Calculated properties

r2SCAN predicts that Ca₂Ni₄GeP₃ [P4̄m2, tetragonal] has a bulk modulus of 124 GPa.

r²SCAN+rVV10 predicts that CaInGaBi [Pmmm] has an energy of formation of -0.39 eV/atom.

r2SCAN gives iron platinum (FePt) [I4₁/amd, tetragonal] an interband ε2 (0.5 eV) of 45, an interband ε2 (0.75 eV) of 47, an interband ε2 (1 eV) of 41, an interband ε2 (1.25 eV) of 27, an interband ε2 (1.5 eV) of 25 and an interband ε2 (2 eV) of 23.

r2SCAN predicts that TbWB₄ [Pbam, orthorhombic] has a hole mass (along c) of 0.15 m_e, a hole mass (along a) of 0.85 m_e and a hole mass (along b) of 2.5 m_e.

r2SCAN gives MoTe₂O₇ [P2₁/c, monoclinic] a hole mass (at 16° from [10−1]) of 3.9 m_e, a hole mass (along b) of 4.9 m_e and a hole mass (at 30° from the normal to the bc plane) of 14 m_e.

HSE06 predicts that BaMn(CO₃)F₂ [P6₃/m, hexagonal] has a calculated least direct gap of 5.72 eV.

r²SCAN+rVV10 gives Fr₃Sb [Fm3̄m, cubic] a mean electron mass of 0.13 m_e.

r2SCAN gives La₄Pd₇Au [P1̄, triclinic] a states at the Fermi level per eV per atom of its element (La 5d) of 0.63, a states at the Fermi level per eV per atom of its element (La 4f) of 0.048, a states at the Fermi level per eV per atom of its element (Pd 4d) of 0.15 and a states at the Fermi level per eV per atom of its element (Au 5d) of 0.052.

r2SCAN predicts that NaSrCoH6 [F-43m] has a nearest neighbours (Co–H) of 1.54 Å, a nearest neighbours (Na–H) of 2.57 Å and a nearest neighbours (Sr–H) of 2.57 Å.

HSE06 predicts that K₃CeU₂Te₆ [C2/m, monoclinic] has a calculated least direct gap of 1.33 eV.

r2SCAN predicts that CaFeAl₃ [Pm3̄m, cubic] has an energy of formation of -0.18 eV/atom.

r²SCAN+rVV10 gives Rb₂Sc₂PaS₆ [C2/m, monoclinic] a bulk modulus of 41 GPa.

r2SCAN predicts that CaCu₃In₂ [Cmcm, orthorhombic] has an interband ε2 (3 eV) of 7.2 and an interband ε2 (5 eV) of 5.2.

r2SCAN predicts that CsK2Sc(PO4)2 [P-3m1] has a hole mass (in the ab plane) of 4.9 m_e and a hole mass (along c) of 2.8 m_e.

r2SCAN predicts that Sc₃PdPt₂ [P3̄m1, trigonal] has an interband ε2 (0.5 eV) of 61, an interband ε2 (0.75 eV) of 22, an interband ε2 (1 eV) of 15, an interband ε2 (1.25 eV) of 13, an interband ε2 (1.5 eV) of 8.4 and an interband ε2 (2 eV) of 6.4.

r²SCAN+rVV10 predicts that C₂H₄LiN₅O₆ [C2/c, monoclinic] has an electron density of states mass of 9.5 m_e, an effective density of conduction states at 300 K of 7.4e+20 per cm³, a distance to the next conduction band of 0.00 eV, a hole mass of 11 m_e, a hole density of states mass of 9.4 m_e and an effective density of valence states at 300 K of 7.3e+20 per cm³.

r2SCAN gives NaBC4O8 [Cmcm] an electron mass (along a) of 4.4 m_e, an electron mass (along b) of 4.9 m_e and an electron mass (along c) of 7.5 m_e.

r²SCAN+rVV10 gives SrSnO₂ [Pmmn, orthorhombic] a field gradient Vzz (Sr) of 7.03 ×10²¹ V/m², a field gradient's asymmetry (Sr) of 0.22, a quadrupole coupling size (Sr) of 51.8 MHz, a highest NQR line (Sr) of 8.61 MHz, a field gradient Vzz (Sn) of 41.6 ×10²¹ V/m² and a field gradient's asymmetry (Sn) of 0.62.

r2SCAN gives CaMgF4 [C2/c] a mean electron mass of 0.58 m_e.

r²SCAN+rVV10 predicts that Ba₄Bi₂P [C2/m, monoclinic] has a mean Bader basin volume (Ba) of 31.7 Å³, a mean Bader basin volume (Bi) of 55.9 Å³ and a mean Bader basin volume (P) of 41.8 Å³.

r²SCAN+U gives K₂BaFeO₄ [I4̄, tetragonal] a field gradient Vzz (Ba) of 6.56 ×10²¹ V/m², a field gradient's asymmetry (Ba) of 0.00, a quadrupole coupling size (Ba) of 37.4 MHz, a highest NQR line (Ba) of 18.7 MHz, a field gradient Vzz (Fe) of 8.46 ×10²¹ V/m² and a field gradient's asymmetry (Fe) of 0.00.

r²SCAN+rVV10 predicts that W2MoS6 [P-6m2] has a field gradient Vzz (W) of -17.5 ×10²¹ V/m², a field gradient's asymmetry (W) of 0.00, a field gradient Vzz (Mo) of -7.79 ×10²¹ V/m², a field gradient's asymmetry (Mo) of 0.00, a quadrupole coupling size (Mo) of 4.14 MHz and a highest NQR line (Mo) of 1.24 MHz.

r²SCAN+rVV10 predicts that C₁₀H₁₀Cl₄N₆Zn [Cmc2₁, orthorhombic] has a nearest neighbours (N–H) of 1.02 Å, a nearest neighbours (C–H) of 1.08 Å, a nearest neighbours (C–N) of 1.32 Å, a nearest neighbours (Zn–Cl) of 2.24 Å and a nearest neighbours (H–Cl) of 2.31 Å.

r2SCAN predicts that Ni₆In₂C [Fm3̄m, cubic] has a unscreened plasma energy of free electrons of 4.09 eV, a lowest plasmon of 14.59 eV, a plasmonic quality −ε1/ε2 at 633 nm of 0.20, a sunlight absorbed by an opaque piece of 43 %, a daylight through a 10 nm film of 35 % and a mean interband ε2 from 800 to 2500 nm of 34.

r2SCAN predicts that Y₂Ta₂GeSi [P4mm, tetragonal] has a states at Fermi level with spin-orbit coupling of 0.32 per eV per atom.

r2SCAN predicts that Cu₂Au₂Zn₃ [R3̄m, rhombohedral] has a states at the Fermi level per eV per atom of its element (Cu 3d) of 0.084, a states at the Fermi level per eV per atom of its element (Au 5d) of 0.064 and a states at the Fermi level per eV per atom of its element (Zn 3d) of 0.005.

r2SCAN predicts that Ni₂PtSi [I4/mcm, tetragonal] has a calculated band gap with spin-orbit coupling of 0.00 eV.

r2SCAN predicts that PdCuZn₄ [C2/m, monoclinic] has a volume of 13.5 Å³/atom.

r2SCAN gives FeNiPt₃ [C2/c, monoclinic] a states at the Fermi level of 0.80 per eV per atom.

r2SCAN gives Ho₅Ni₂Bi [I4/mcm, tetragonal] a unscreened plasma energy of free electrons of 2.05 eV, a least unscreened plasma energy over polarisations of 1.99 eV, a lowest plasmon of 13.77 eV, a plasmonic quality −ε1/ε2 at 633 nm of 0.08, a sunlight absorbed by an opaque piece of 45 % and a daylight through a 10 nm film of 31 %.

r2SCAN gives ZrV₄W [F4̄3m, cubic] a reflectance (450 nm) of 61 %, a reflectance (550 nm) of 65 %, a reflectance (633 nm) of 63 % and a reflectance (650 nm) of 63 %.

r2SCAN gives Ag₂MgGaF₇ weberite a hole mass (along b) of 26 m_e and a hole mass (along a) of 32 m_e.